Simulation summary

crystal; symmetry; theory; result
Sr2Pd2Ga; Immm; DFT (r2SCAN); "⟨V_Bader⟩(Sr) 20.4 Å³; ⟨V_Bader⟩(Pd) 28.1 Å³; ⟨V_Bader⟩(Ga) 24.5 Å³"
CsPbAlTe3; Cmcm; r2SCAN+rVV10; "⟨V_Bader⟩(Cs) 40.7 Å³; ⟨V_Bader⟩(Pb) 26.6 Å³; ⟨V_Bader⟩(Al) 9.2 Å³; ⟨V_Bader⟩(Te) 51.1 Å³"
Ta3V3Rh2; R32; DFT (r2SCAN); "⟨V_Bader⟩(Ta) 15.7 Å³; ⟨V_Bader⟩(V) 11.1 Å³; ⟨V_Bader⟩(Rh) 20.7 Å³"
Ra2AmReO6; Fm-3m; DFT (r2SCAN); "⟨V_Bader⟩(Ra) 25.6 Å³; ⟨V_Bader⟩(Am) 16.6 Å³; ⟨V_Bader⟩(Re) 10.2 Å³; ⟨V_Bader⟩(O) 13.2 Å³"
Gd3NiGa5; P-62m; DFT (r2SCAN); "⟨V_Bader⟩(Gd) 18.2 Å³; ⟨V_Bader⟩(Ni) 16.9 Å³; ⟨V_Bader⟩(Ga) 20.9 Å³"
AlTa7N8; Fm-3m; DFT (r2SCAN); "⟨V_Bader⟩(Al) 3.2 Å³; ⟨V_Bader⟩(Ta) 11.1 Å³; ⟨V_Bader⟩(N) 10.6 Å³"
Cu2SnI4; C2/m; r2SCAN+rVV10; "⟨V_Bader⟩(Cu) 16.6 Å³; ⟨V_Bader⟩(Sn) 24.9 Å³; ⟨V_Bader⟩(I) 43.8 Å³"
Pb3O2(TeO3); Cmc21; r2SCAN+rVV10; "⟨V_Bader⟩(Pb) 25.4 Å³; ⟨V_Bader⟩(Te) 19.9 Å³; ⟨V_Bader⟩(O) 14.6 Å³"
Y5Sn3P; P63/mcm; DFT (r2SCAN); "⟨V_Bader⟩(Y) 17.5 Å³; ⟨V_Bader⟩(Sn) 42.3 Å³; ⟨V_Bader⟩(P) 26.9 Å³"
LiPmTe2; R-3m; r2SCAN+rVV10; "⟨V_Bader⟩(Li) 4.3 Å³; ⟨V_Bader⟩(Pm) 20.4 Å³; ⟨V_Bader⟩(Te) 47.1 Å³"
MoFe2B; Cmcm; DFT (r2SCAN); "⟨V_Bader⟩(Mo) 13.5 Å³; ⟨V_Bader⟩(Fe) 10.3 Å³; ⟨V_Bader⟩(B) 8.7 Å³"
La2PdTe; Cmcm; r2SCAN+rVV10; "⟨V_Bader⟩(La) 24.3 Å³; ⟨V_Bader⟩(Pd) 30.0 Å³; ⟨V_Bader⟩(Te) 40.1 Å³"
SmCu4Ag; F-43m; DFT (r2SCAN); "⟨V_Bader⟩(Sm) 16.8 Å³; ⟨V_Bader⟩(Cu) 13.8 Å³; ⟨V_Bader⟩(Ag) 19.0 Å³"
Au5Sb; C2/m; DFT (r2SCAN); "⟨V_Bader⟩(Au) 18.8 Å³; ⟨V_Bader⟩(Sb) 18.6 Å³"
MnRhAs6; C2/m; DFT (r2SCAN); "⟨V_Bader⟩(Mn) 11.6 Å³; ⟨V_Bader⟩(Rh) 17.2 Å³; ⟨V_Bader⟩(As) 21.0 Å³"
BaNi2In; P63/mmc; DFT (r2SCAN); "⟨V_Bader⟩(Ba) 30.1 Å³; ⟨V_Bader⟩(Ni) 18.9 Å³; ⟨V_Bader⟩(In) 25.4 Å³"